Computed values

HSE gives Hf on Y's site next to Si on Y's site in cubic Y2O3 in Ia-3 (in its lowest form at each charge) (remark: the pair may not be bound; its two charges lie on unlike sites or axes; not checked against measurements) a trap level E_t − E_v (2+/0) of 4.36 eV, a pressure coefficient of the energy separation from the VBM up to the (+2/0) level of 29 meV/GPa and a rate of change with pressure of E_C − E_T for the (+2/0) level of 0 meV/GPa.
HISS gives Co substituting for Si (Co_Si) in sinoite (Si₂N₂O) (total spin moment of 4 μB in the -1 charge state and 3 μB in the -2 charge state) (remark: this method missed its lab check) a trap level E_t − E_v (−/2−) of 3.76 eV and a trap depth E_c − E_t (−/2−) of 3.67 eV.